First-principles data

Compound	Space group	System	Functional	Remark	Result
Pt6Cu8SnPb	No. 2	-	r²SCAN+rVV10	-	density of states within about 0.4 eV of the Fermi level 0.326 states/eV per atom
Zr6C3O2	No. 12	-	AM05	-	density of states within about 0.4 eV of the Fermi level 0.308 states/eV per atom
PtPd3Ni4	I4/mmm	-	HSE06 hybrid DFT	-	density of states within about 0.4 eV of the Fermi level 0.395 states/eV per atom; spin polarisation near the Fermi level -49.84 %; largest spin moment on one atom 1.246 μB
TiNiGe	No. 129	neutral point defect Va_Ni, 24-atom host supercell	HISS	-	density of states within about 0.4 eV of the Fermi level 0.281 states/eV per atom
MgPt6Pd	No. 225	neutral point defect Pt_Pd, 32-atom host supercell	HSE06 hybrid DFT	-	density of states within about 0.4 eV of the Fermi level 0.755 states/eV per atom
Fe13Ge3	No. 221	point defect W_Fe (site 2 of 4), on 1 of 26 sublattice sites	DFT (PBEsol)	-	density of states within about 0.4 eV of the Fermi level 0.887 states/eV per atom; spin polarisation near the Fermi level 1.11 %; net spin moment of the cell 43.41 μB; largest spin moment on one atom 2.558 μB
SrRh4Ga6	P-6m2	neutral Sr interstitial, 33-atom cell	DFT (PBEsol)	-	density of states within about 0.4 eV of the Fermi level 0.415 states/eV per atom
Cr2Ni13	No. 2	neutral point defect Va_Ni (site 7 of 7), 30-atom host supercell	DFT (PBEsol)	-	density of states within about 0.4 eV of the Fermi level 1.561 states/eV per atom; spin polarisation near the Fermi level 1.35 %; net spin moment of the cell 0.114 μB; largest spin moment on one atom 0.311 μB
ScZrRuFe	No. 216	point defect Ta_Zr, on 1 of 8 sublattice sites	SOGGA	doubtful	density of states within about 0.4 eV of the Fermi level 0.826 states/eV per atom
V2CSi	No. 194	neutral point defect Si_V, 32-atom host supercell	r2SCAN meta-GGA	-	density of states within about 0.4 eV of the Fermi level 0.559 states/eV per atom
AuAg2	No. 70	point defect Pd_Au, on 1 of 8 sublattice sites	TM	-	density of states within about 0.4 eV of the Fermi level 0.309 states/eV per atom
hexagonal erbium trihydride	-	-	MS-B86bl	-	density of states within about 0.4 eV of the Fermi level 0.800 states/eV per atom; spin polarisation near the Fermi level -97.53 %; largest spin moment on one atom 2.855 μB
MgPd3P	No. 2	-	r2SCAN meta-GGA	-	density of states within about 0.4 eV of the Fermi level 0.392 states/eV per atom
Si4GeSn3	Pmm2	-	optPBE-vdW	-	density of states within about 0.4 eV of the Fermi level 0.072 states/eV per atom
YMnRuC2	No. 119	-	DFT (PBEsol)	-	density of states within about 0.4 eV of the Fermi level 0.629 states/eV per atom; spin polarisation near the Fermi level -12.79 %; largest spin moment on one atom 0.522 μB
Ba3TaSn2O9	No. 123	point defect F_O (site 4 of 4), on 1 of 18 sublattice sites	HSE06 hybrid DFT	-	density of states within about 0.4 eV of the Fermi level 0.080 states/eV per atom
Pd2Zn3	No. 166	point defect Ga_Zn (next to 6 Pd and 8 Zn), on 1 of 21 sublattice sites	r²SCAN+SOC	-	density of states within about 0.4 eV of the Fermi level 0.212 states/eV per atom
Nb3VGa2C2	No. 156	-	r²SCAN+SOC	-	density of states within about 0.4 eV of the Fermi level 0.442 states/eV per atom
Ta5CN4	No. 187	point defect B_N (site 2 of 2), on 1 of 16 sublattice sites	r2SCAN meta-GGA	-	density of states within about 0.4 eV of the Fermi level 0.389 states/eV per atom
ZnSn2	No. 225	neutral point defect Sn_i, 24-atom host supercell	vdW-DF3-opt1	doubtful	density of states within about 0.4 eV of the Fermi level 0.476 states/eV per atom
YAlSn2	No. 123	neutral point defect Al_Sn, 32-atom host supercell	HSE06 hybrid DFT	-	density of states within about 0.4 eV of the Fermi level 0.415 states/eV per atom
MgLa2Zn3Al4	No. 115	neutral point defect Mg_Al (site 2 of 3), 30-atom host supercell	DFT (PBEsol)	-	density of states within about 0.4 eV of the Fermi level 0.359 states/eV per atom
Sr2Ag	No. 62	-	r²SCAN+SOC	-	density of states within about 0.4 eV of the Fermi level 0.768 states/eV per atom
CaCu2Al	No. 194	neutral point defect Va_Cu, 32-atom host supercell	DFT-LDA	-	density of states within about 0.4 eV of the Fermi level 0.475 states/eV per atom